1. gas-phase reaction IrCp(vtms)(CO) → IrCp(vtms) + CO, vtms: vinyltrimethylsilane: a collision-limit estimate on ωB97M(2)//PBE0-D3(BJ) (remark: not checked against measurements) log10 of an upper bound on the high-pressure rate constant in s⁻¹ at 200 °C -5.6, log10 of an upper bound on the high-pressure rate constant in s⁻¹ at 300 °C -1.6, log10 of an upper bound on the high-pressure rate constant in s⁻¹ at 400 °C 1.3
2. N2H4* → NH2NH* + H* on Rh(111) precovered with 3.0 CH2CHCH2/nm², surface cell area 1.01 nm²: rev-vdW-DF2 (remark: this method missed its lab check on clean surfaces' barriers) E_a from the adsorbed reactant 0.65 eV, reverse activation energy relative to the separately adsorbed products 1.11 eV, transition-state destabilization relative to the clean surface, both energies referenced to the gas (positive = less stable) 0.37 eV
3. reaction HCl* → Cl* + H* on Si-terminated C54-TiSi2(111) precovered with 10.3 Cl per nm², surface cell area 1.36 nm²: RPBE//rev-vdW-DF2 (remark: not checked against measurements; the surface itself rearranges; the layer rearranges into a lower form than its reference; an adsorbed state may be short-lived; the layer has a lower arrangement that the search missed; may include a further rebuilding of the surface) reaction energy for separately adsorbed reactants and products -0.10 eV
4. bare monoclinic HfO2(001), O atom (in C2H3O; bonded to C, and to Hf of the surface) of reacted acetic acid (split into C2H3O (on Hf and O) and OH (on Hf)), coverage 0.95 per nm²: PBEsol ΔSCF on r²SCAN+rVV10 geometries (remark: its lab check passed, but had no case like this; the surface is metastable, as it has a lower form; other products may be lower) E_B(O 1s) (adsorbate-free surface E_vac = 0, calibrated to one experimental line) 538.15 eV, E_B(O 1s) − E_B(substrate O 1s) 1.97 eV
5. clean (110) surface of tungsten, reaction C3H9Si* + H2O → C3H10Si + OH* at a full inhibitor layer of chlorotrimethylsilane (bound by SiMe3Cl → SiC3H9* + Cl*; 2.0 per nm²), 1.48 nm² supercell: r²SCAN+rVV10 (remark: this method missed its lab check on layers' densities and losses; the products lie above the transition state) TS energy relative to separated reactants -0.22 eV
6. Si-for-Sc substitution at the Σ3 (112)[1-10] STGB of L1_2 Al3Sc, 1.64 nm² per solute atom: RPBE (remark: not checked against measurements; the cut leaves faces that lie above the crystal's plain ones) change in Griffith work of interfacial separation per solute atom (Rice-Wang, negative if embrittling), solute at the energetically preferred site on either fracture surface -0.86 eV
7. InGaZnO4 (amorphous, low density, 5.24 g/cm³), O atom (bonded to 3 In and 1 Zn; 2.60 Å from the defect) at interstitial H (charge -1; as H on metal; nearest metals Zn at 1.8 Å, In at 1.9 Å, In at 2.8 Å, Ga at 2.8 Å and In at 3.1 Å): LAK on r²SCAN geometries (remark: such values missed their lab check; a learned potential made the glass; usually not the lowest form at this charge) ¹⁷O quadrupolar coupling constant C_Q 2.93 MHz
8. polar orthorhombic (Pca21) HfO2 with La on 6.25% of the cation sites and compensating vacancies on 1.56% of the O sites, (001) film at -3% biaxial strain, one quasi-random Hf30La2O63 cell, single domain, axis 1 the long one and 3 along the polarization as counted from fluorite: LDA (remark: not checked against measurements) elastic tensor component C11 441 GPa, elastic tensor component C22 363 GPa, elastic tensor component C33 411 GPa, elastic tensor component C23 165 GPa, elastic tensor component C13 168 GPa, elastic tensor component C12 198 GPa